In3AuSn (No. 8) by DFT (LDA) (remark: doubtful: it includes the strain energy of another functional's geometry) -> formation energy -0.02 eV/atom
NaScO2 (No. 141) by vdW-DF -> formation energy -3.04 eV/atom
defect chalcopyrite zinc gallium sulfide by SevenNet-l3i5 (machine-learned potential) -> formation energy -0.74 eV/atom
CuAlBi2P2 (C2) by DFT (PBEsol) -> formation energy 0.05 eV/atom
MnCoGa2 (No. 225) by DFT (LDA) -> formation energy -0.17 eV/atom
TaNbW2 (No. 12), 67% unlike-species pairs, C2/m ordering by revPBE (remark: doubtful: it includes the strain energy of another functional's geometry) -> formation energy -0.04 eV/atom
DyFe4Ni5Au2 (P4/mbm) by DFT (PBE) -> formation energy -0.13 eV/atom
PbMoSe4 (No. 156) by DFT (LDA) -> formation energy -0.11 eV/atom
MoPBr (No. 187) by PBE+D3(BJ) -> formation energy -0.08 eV/atom
Zr2VN (No. 194) by DFT (r2SCAN) (remark: doubtful: it includes the strain energy of another functional's geometry) -> formation energy -0.81 eV/atom
Mg2SnO4 (Pbam) by MACE-MPA-0 (machine-learned potential) -> formation energy -2.39 eV/atom
FeCo2Ni (No. 123) by DFT (PBEsol) -> formation energy -0.02 eV/atom
MnHgSe2 (R3m) by MACE-MPA-0 (machine-learned potential) (remark: not the ground state) -> formation energy -0.33 eV/atom
AuBe (No. 221) by DFT (LDA) -> formation energy -0.19 eV/atom
Cr2Pt3P2 (No. 15) by DFT (PBE) -> formation energy -0.32 eV/atom
SrPbSn2O6 (No. 31) by DFT (PBEsol) (remark: doubtful: it includes the strain energy of another functional's geometry) -> formation energy -1.96 eV/atom
TiRu2NbO8 (Cmmm) by DFT (LDA) (remark: doubtful: it includes the strain energy of another functional's geometry) -> formation energy -2.24 eV/atom
ScInTe2Se (No. 10) by MACE-MPA-0 (machine-learned potential) -> formation energy -0.75 eV/atom
TiSnS2Se2, sheet by DFT (PBE) -> formation energy -0.73 eV/atom
CoNi3Si8 (P4/mmm) by WC (remark: doubtful: it includes the strain energy of another functional's geometry) -> formation energy -0.47 eV/atom
Hg2SSe (No. 115) by PET-OMAD-S (machine-learned potential) -> formation energy -0.19 eV/atom
InBP2 (R3m) by SCAN (remark: doubtful: it includes the strain energy of another functional's geometry) -> formation energy 0.07 eV/atom
WMoS2Se2 (No. 6) by PBE+D3(BJ) -> formation energy -0.79 eV/atom
SiHfCN (No. 8) by SCAN (remark: doubtful: it includes the strain energy of another functional's geometry) -> formation energy -0.59 eV/atom
GeSi5 (No. 156) by DFT (LDA) -> formation energy 0.01 eV/atom
In4AlN3As2 (No. 160) by DFT (PBE) -> formation energy 0.03 eV/atom
K5SeCl3 (No. 189) by DFT (LDA) -> formation energy -1.55 eV/atom
Ta3Nb3Pb2 (R32) by PET-OMAD-S (machine-learned potential) -> formation energy 0.16 eV/atom
TaMo3Se8 (P-6m2) by DFT (PBE) (remark: doubtful: it includes the strain energy of another functional's geometry) -> formation energy -0.69 eV/atom
ZrSn3S6Te2 (No. 8) by PET-OMAD-S (machine-learned potential) -> formation energy -0.58 eV/atom
GeBi2Te4 (No. 119) by PET-OMAD-S (machine-learned potential) -> formation energy -0.05 eV/atom; vs observed: GeBi2Te4 (R-3m): formation enthalpy = -114 kJ/mol
K2Mg5Sn3 (No. 139) by PET-OMAD-S (machine-learned potential) -> formation energy -0.24 eV/atom